Calculated properties

| Formula | System | Method | Remark | Result |
|---|---|---|---|---|
| free-standing ZrO2 slab (parent phase: monoclinic P21/c, orientation: (-101), cation layers: 4) | clean slab | r2SCAN on r2SCAN+rVV10 geometries | not checked against measurements; the film left that phase as it relaxed, and what it became depends on the search | excess energy per surface area (mean of both faces, relative to the crystal) 1.376 J/m²; energy relative to the bulk monoclinic (P21/c) phase 759.8 meV per cation; magnitude of the difference between its faces' vacuum levels 0.00 eV |
| a free-standing (001) film of 2 cation layers cut from polar orthorhombic (Pca21) HfO2 | polar axis c, with 2 H2O taken up on each face per 26 Å² cell, faces named by its polarization as cut | one-shot HSE06 on r2SCAN+rVV10 orbitals and geometries | not checked against measurements; the film left that phase as it relaxed, and what it became depends on the search | excess energy per surface area (mean of both faces, relative to the crystal and free H2O at 0 K) -0.116 J/m²; energy relative to the bulk monoclinic (P21/c) phase and free H2O at 0 K -22.6 meV per cation |
| t-Hf0.5Zr0.5O2 (110) slab in vacuum (P42/nmc, 6 cation layers) | Miller indices referred to a 3.6 × 3.6 × 5.2 Å cell, alternating Hf and Zr planes, 1 O each replaced by 2 Cl per surface per 26 Å² cell | one-shot HSE06 on r2SCAN+rVV10 orbitals and geometries | not checked against measurements; the film left that phase as it relaxed, and what it became depends on the search | excess energy per surface area (mean of both faces, relative to the crystal and free HCl and H2O at 0 K) 0.860 J/m²; energy relative to the bulk monoclinic (P21/c) phase and free HCl and H2O at 0 K 360.5 meV per cation; energy change from the bare film (per O replaced by 2 Cl, taking up HCl and giving off H2O, negative if favorable) -1.560 eV |